Ba2CuWO6 (I4/mmm, No. 139)
functional: r2SCAN
a-axis lattice constant: 5.543 Å
unit cell dimension c: 8.779 Å

ordered Mg0.25Zn0.5Hg0.25S0.25Te0.75 (Pm, No. 6)
functional: r2SCAN
effective mass of electrons: 0.11 mₑ

half-Heusler TaCoSn
functional: r2SCAN
hole eff. mass (directional harmonic avg.): 1.201 mₑ

CdCrF6 (R-3, No. 148), silver-for-cadmium substitution, 1 in 4
functional: HSE06
remark: doubtful
calculated widest gap in the density of states around EF: 1.462 eV
calculated energy separation between the highest filled and lowest empty states: 1.401 eV
total spin moment ms of the cell: 3 Bohr magnetons
maximum atom-resolved spin moment: 1.931 Bohr magnetons

Pd2B (Pnnm), Al substituting for B, 1 in 8
functional: PBEsol
substitution energy: 0.02 eV

Ir6Al2B (Fm-3m, No. 225), (111) surface, 9.1 Å film
functional: HSE06
remark: doubtful: it includes the strain energy of another functional's geometry
surface energy σ: 2.56 J m-2

ordered Hf0.5Zr0.25Ti0.25Si2 (C222, No. 21)
functional: LDA
density of electronic states g(E) within roughly 0.4 eV on either side of the Fermi level: 0.344 states/eV per atom

ordered Sc2CS0.5Te0.5 (Amm2, No. 38)
functional: PET-OMAD-S (machine-learned potential)
average volume per atom: 16.2 Å³ per atom